Formula  Symmetry  Method  Result
Ni6AlGe  P4/mmm, #123  r²SCAN  nearest neighbours (Ni–Al) 2.49 Å; nearest neighbours (Ni–Ge) 2.49 Å; nearest neighbours (Ni–Ni) 2.49 Å
Sr3TaN3  P63/m, #176  r²SCAN  nearest neighbours (Ta–N) 1.94 Å; nearest neighbours (Sr–N) 2.58 Å
TiMnAu4  P4/mmm, #123  r²SCAN  nearest neighbours (Mn–Au) 2.79 Å; nearest neighbours (Ti–Au) 2.80 Å
Zr6Rh7Al16  Fm-3m, #225  r²SCAN  nearest neighbours (Rh–Al) 2.51 Å; nearest neighbours (Zr–Al) 2.87 Å
LaRu2Al3  Cmcm, #63  r²SCAN  nearest neighbours (Ru–Al) 2.48 Å; nearest neighbours (La–Al) 3.10 Å
Rh2ZnGa  Pmma, #51  r²SCAN  nearest neighbours (Rh–Ga) 2.52 Å; nearest neighbours (Rh–Zn) 2.59 Å
Sr2AcAlO5  I4/mcm, #140  r²SCAN  nearest neighbours (Al–O) 1.75 Å; nearest neighbours (Sr–O) 2.47 Å; nearest neighbours (Ac–O) 2.80 Å
Pd6SiAs2  P-62m, #189  r²SCAN  nearest neighbours (Pd–Si) 2.46 Å; nearest neighbours (Pd–As) 2.51 Å
Rb2ZnGe  Cmcm  r²SCAN  nearest neighbours (Zn–Ge) 2.40 Å; nearest neighbours (Rb–Rb) 3.66 Å
La3Ni2RhPt6  R-3m, #166  r²SCAN  nearest neighbours (Ni–Pt) 2.56 Å; nearest neighbours (Rh–Pt) 2.77 Å; nearest neighbours (La–Ni) 3.13 Å; nearest neighbours (La–Pt) 3.15 Å
La2Fe2GeSi  P4mm, #99  r²SCAN  nearest neighbours (Fe–Si) 2.44 Å; nearest neighbours (Fe–Ge) 2.51 Å; nearest neighbours (La–Fe) 3.07 Å
YCr2Si2C  P4/mmm, #123  r²SCAN  nearest neighbours (Cr–C) 1.97 Å; nearest neighbours (Si–Si) 2.38 Å; nearest neighbours (Y–C) 2.67 Å
ScGe2  Cmcm, #63  r²SCAN  nearest neighbours (Ge–Ge) 2.53 Å; nearest neighbours (Sc–Ge) 2.80 Å
Ba2CeZnS5  Cmc21, #36  r2SCAN+rVV10  nearest neighbours (Zn–S) 2.26 Å; nearest neighbours (Ce–S) 2.63 Å; nearest neighbours (Ba–S) 3.06 Å
Yb3YS6  P21/m, #11  r²SCAN  nearest neighbours (Yb–S) 2.63 Å; nearest neighbours (Y–S) 2.80 Å
TeSe  I4/m, #87  r2SCAN+rVV10  nearest neighbours (Te–Se) 2.67 Å